Compound & System & Theory & Remark & Energy to move that O into the electrode [eV] \\
\hline
ferroelectric o-phase (Pca21) Hf0.5Zr0.5O2 (001) layer between two grounded Pd (110) contacts & 8 cation planes thick, ordered alloy, fcc Pd strained to fit the film, abrupt single-domain model, polarization counted from cubic fluorite, polarized from bottom to top, with one O moved from the film's outermost layer into the electrode at the bottom interface, one per 79 Å², neutral cell & PBEsol on r2SCAN+rVV10 geometries & the same calculation in r2SCAN+rVV10 missed its lab check; an electrode reconstructed; the defect may be spread over several sites; includes a slide or shear of the stack & 2.51 \\